r2SCAN+rVV10 predicts that RbMnH3 (Pm-3m) has a crystal density of 3.57 g/cc, an energy above the convex hull of competing phases of 44 meV/atom and an E_coh per atom of 2.41 eV/atom. r2SCAN predicts that Zr7Ta3N5 (P4mm) has a crystal density of 9.34 g/cc, an energy above the convex hull of competing phases of 61 meV/atom, an E_coh per atom of 7.12 eV/atom and a density of states at the Fermi level of 0.55 per eV per atom. r2SCAN predicts that Nb2Be15Ga2 (R-3m) has a crystal density of 4.17 g/cc, an energy above the convex hull of competing phases of 75 meV/atom, an E_coh per atom of 4.10 eV/atom and a density of states at the Fermi level of 0.24 per eV per atom. r2SCAN gives 2H-WS2 (P63/mmc) a crystal density of 7.19 g/cc, an energy above the convex hull of competing phases of -907 meV/atom and an E_coh per atom of 5.53 eV/atom. When it is measured, the density is 7.5 g/cm³ (hexagonal, 298 K) and the cohesive energy is 5.71 eV per atom (heats of formation).